formula & space group & system & theory & remark & result \\
\hline
N on O's site near the interface of monoclinic HfO2(001) on amorphous SiO2 & - & 0.5 Å into the monoclinic HfO2 from interface 2, at a site bonded to 2 Hf + 1 Si & TASK & one site in one model; shallow levels aren't counted & most stable charge state for EF at the valence band maximum of monoclinic HfO2 2 e; stable q for EF = CBM of monoclinic HfO2 -1 e \\
wurtzite ZnO & P63mc & Nb on Zn's site, in its lowest form at each charge & r²SCAN & not checked against measurements & lowest principal value of the force dipole tensor at defect charge q = +3, Fermi level at the top of the valence band (positive when it dilates the crystal) 14.0 eV; middle of the three eigenvalues of the elastic dipole P, charge state q = +3, Fermi level pinned at the VBM, P > 0 for expansion 20.8 eV; maximum eigenvalue of the elastic dipole tensor Pij for q = +3 and EF = E_VBM (positive = expansive) 20.8 eV \\
reaction of the F⁻ anion with the silicon nitride model compound SiF3-N(SiH3)2 to break the Si–N bond under aqueous conditions & - & 1 further explicit water, etchant at 1 mol/L, an alternative to the lowest path found, associative path & ωB97M-V/C-PCM//B3LYP-D4 & this method missed its lab check; rough, as a constrained structure stands in for a saddle; with so few waters the barrier may be far off; ωB97M-V's Si-N barriers are far below those from measured etch rates & Gibbs free energy barrier at 25 °C (largest rise from the reactants or any preceding minimum) 77.1 kJ/mol \\
sapphire (aluminum(III) oxide) & - & rhodium in an interstitial position, in its lowest form at each charge & HSE06 & the supercell may bias an open shell's anisotropy; not checked against measurements & Fermi level above EV at which the stable charge state changes between +3 and +2, for a hydrostatic volume change of -1.5% 3.319 eV; Fermi level above EV at which the stable charge state changes between +3 and +2, for a hydrostatic volume change of +1.5% 3.393 eV; ε(+3/+2) − E_VBM at -2% biaxial (001) strain 3.461 eV; ε(+3/+2) − E_VBM at +2% biaxial (001) strain 3.047 eV; (+3/+2) charge transition level above the VBM at -1% strain under uniaxial stress along [100], most favorable defect orientation 3.358 eV; (+3/+2) charge transition level above the VBM at +1% strain under uniaxial stress along [100], most favorable defect orientation 3.273 eV \\
the aqueous cleavage of the Ge-H bond of GeH2(SiH3)-H (a cluster model of SiGe) by HF2⁻ with NH4⁺ & - & 3 further explicit waters, etchant at 1 mol/L, its parts already together, direct path with no adduct & ωB97M-V/SMD//B3LYP-D4 & this method missed its lab check & electronic energy of the entrance-channel complex relative to the separated-reactant asymptote -21.3 kJ/mol; electronic energy of the transition state relative to the separated reactants (Ge-F forms, Ge-H breaks and H transfer) 82.6 kJ/mol; E_elec(PC) rel. to isolated reactants -14.7 kJ/mol \\
β-Si3N4(0001) with NH2 and NH coverages of 6.0 and 6.0 nm⁻² & - & band of the symmetric N-C stretch of CH3 bonded to N (2 modes per cell) at the reacting site before the step N-Hf(NH2)(NMe2)2* + NH3 → N-Hf(NH2)2(NMe2)* + HNMe2 (earlier: Hf(NMe2)4 binds at N-H and loses NMe2 as HNMe2, then NH3 replaces the grafted group's NMe2 with NH2, releasing HNMe2), 1.5 nm² cell & r²SCAN+rVV10 & not checked against measurements & IIR per cell (E ⊥ surface) 6.0 km/mol \\
Si & Fd-3m & cleavage through a sheet of Sb on Si sites in the (100) plane, 1.69 Sb per nm² or 1 per 4 primitive cells of the plane, neutral cell, cut between atomic planes 1.36 Å apart & r²SCAN & - & largest magnetic moment on any atom after rigid separation by 2.2 Å 0.18 μB; max. atomic magnetic moment (rigid cleavage, fully separated) 0.20 μB \\
a-In-Ga-O (cation ratio In:Ga = 1:1) & - & In atom (with a share of the trapped electrons; neighbours O at 2.10, 2.13, 2.15 and 2.18 Å; nearest metal In at 2.93 Å; 1.54 Å from the defect) at an O vacancy with one H 3.7 Å away (charge -1; as H on metal; the missing O was bonded to 1 In and 2 Ga; the metals nearest to the vacant site are In at 1.5 Å, In at 2.0 Å, In at 2.4 Å, In at 3.3 Å and Ga at 3.3 Å) & LAK ΔSCF on r²SCAN geometries & not checked against measurements; a learned potential made the glass; it may ionize in a larger cell; metals trap two of the electrons, and in HSE06 such forms are almost never as stable as charge +1; without the cell's charged background, about 0.2 eV higher per unit of positive charge & In 3d chemical shift in binding energy, referenced to the average of all In sites in the defect-free film -0.47 eV \\
amorphous oxide with a metal composition of In:Ga:Zn = 1:3:2 & - & O atom (bonded to 3 Ga at 1.79 to 2.02 Å), defect-free, quenched sample 6 & r²SCAN & such values missed their lab check; a learned potential made the glass & C_Q(¹⁷O) 6.41 MHz; electric-field-gradient (EFG) asymmetry η 0.27 \\
As2Se3 in the amorphous state & - & one triplet O2 molecule, at one cell's bottleneck, centred 2.22 Å from the nearest atom of the undisturbed glass, closest contact O to As 2.83 Å, at the transition state & r²SCAN+rVV10 & a learned potential made the glass; the search can miss sites where the gas takes an electron or reacts; what the saddle joins is unconfirmed; one of the path's saddles is unconfirmed, so the barrier may be too low; the top is approximate, as no saddle converged & total Bader charge of the molecule -0.20 e; fraction of the gas-phase spin moment remaining localized on the molecule 0.92; length of the intramolecular bond (r_intra) 1.240 Å; largest atomic displacement u_max (glass atoms only) 1.17 Å; glass deformation energy E_def 0.47 eV \\
a-In-Zn-O (cation ratio In:Zn = 2:1) & - & In atom (with a share of the trapped electrons; neighbours O at 2.11, 2.13, 2.13 and 2.23 Å; nearest metal In at 3.07 Å; 2.0 Å from the defect) at an O vacancy (charge 0; the missing O was bonded to 3 In; nearest metals In at 1.6 Å, In at 2.0 Å, In at 2.1 Å, Zn at 3.6 Å and Zn at 3.6 Å) & r²SCAN & such values missed their lab check, which had only other elements; a learned potential made the glass & nuclear quadrupole interaction constant C_Q(¹¹⁵In) -110 MHz; electric-field-gradient (EFG) asymmetry η 0.49 \\
(100)-oriented Si0.5Ge0.5 in the 2×1 dimer reconstruction with one chemisorbed H at every dimer atom & - & C atom (in CH3O; bonded to 3 H and O) of reacted HCHO (turned into CH3O (with H from the slab, on Si)), coverage 0.82 per nm² & r²SCAN ΔSCF on r²SCAN+rVV10 geometries & not checked against measurements; one random arrangement of the alloy; other products may be lower & C 1s core-level shift (CLS) referenced to C coordinated by 2 H and O in gas-phase HCHO -3.74 eV; initial-state part of the C 1s binding-energy shift relative to C bonded to 2 H and O in gas-phase HCHO -1.16 eV; final-state effect on the carbon 1s binding-energy shift relative to carbon bonded to 2 H and O in gas-phase HCHO -2.58 eV \\
AlN (aluminium nitride) & - & sulfur-for-nitrogen substitution, charge 0, spin 1/2, about Cs symmetry, nucleus: N with 4 Al at 1.86 to 1.90 Å, 1.88 Å from the atom with the most spin, mean of 2 alike & HSE06 & - & nitrogen-14 hyperfine interaction tensor eigenvalue closest to zero 34.5 MHz; principal component of A(¹⁴N) with the second-largest magnitude 34.8 MHz; largest-magnitude principal component of the nitrogen-14 hyperfine interaction 41.2 MHz; core-polarization correction to the ¹⁴N Fermi-contact hyperfine coupling -1.40 MHz \\
Ruddlesden-Popper Sr5Hf4O13 & - & stress-free, space group Cmc21, the ideal Ruddlesden-Popper cell's axes a ≤ b & LDA & not checked against measurements & average M–X–M angle between connected octahedra 156.3 degrees; max(abs(α − 90°), abs(β − 90°), abs(γ − 90°)) 0.2 degrees \\
α-cristobalite SiO2(101) with 4.9 single silanols per nm² & - & band of the skeletal bend at CH bonded to two C and Ru (mixed with the bend of CH bonded to two C and Ru; skeletal bend at Ru bonded to five C and two O; the higher in wavenumber of 2 such; one mode per cell) at the reacting site before the step O-Ru(C5H5)* + HCOOH → O-Ru(O2CH)* + CpH (earlier: RuCp2 binds at O-H and loses Cp as CpH), 1.6 nm² cell & GGA-PBEsol & not checked against measurements; rough, from few k-points & sum of the two in-plane components of the infrared intensity per cell 12 km/mol \\
bare WC(0001), ending in W & - & ordered monolayer of the carboxylic acid C11H5F17O2 (R-COOH → RCOO* + ½ H2, R = 1H,1H,2H,2H-perfluorodecyl), 3.42 molecules per nm², 1 per cell & BEEF-vdW on rev-vdW-DF2 geometries & not checked against measurements; a carboxylate has bent over, and binds through its carbon too & monolayer formation energy per molecule from the uncoated substrate and the vapor (negative values favorable) -2.03 eV \\